- KLaZr2O6 in P4/mmm: GGA-PBEsol calculated smallest direct gap 3.177 eV
- TaSrNO₂ in C2/m: GGA-PBEsol shear modulus (Hill average) 111.1 GPa, Young's modulus (Hill average) 277.5 GPa, Poisson's ratio (Hill average) 0.249, longitudinal speed of sound in a polycrystal 6.444 km/s, transverse speed of sound in a polycrystal 3.725 km/s
- Ni₂Co₂Fe₃ in Cm, (010) plane strained biaxially by +4.5%: EAM (force field) volume 12.0 Å³/atom
- NiPt₂Sb₂ in Ibam: GGA-PBE lattice constant a 6.318 Å, lattice constant b 11.12 Å, lattice constant c 5.167 Å
- CoNi3 in I4/mmm: EAM (force field) volume 11.0 Å³/atom
- Pb3ZrTi2O9 in P4mm, +2% biaxial strain in the (001) plane: HSE calculated band gap 2.95 eV
- LiAu₄ in R3̄m, (0001) plane strained biaxially by -1.5%: GGA-PBE lattice constant a 2.843 Å, lattice constant c 36.47 Å, density 15.51 g/cm³, mean distance to the nearest neighbour 2.764 Å, shortest distance from Au to its first shell of neighbours 2.711 Å, longest distance from Au to its first shell of neighbours 3.108 Å
- NbTi₂HfSi₄ in Pmmm: r²SCAN lattice constant a 3.657 Å, lattice constant b 4.497 Å, lattice constant c 7.567 Å, density 6.398 g/cm³, mean distance to the nearest neighbour 2.620 Å, shortest distance from Nb to its first shell of neighbours 2.605 Å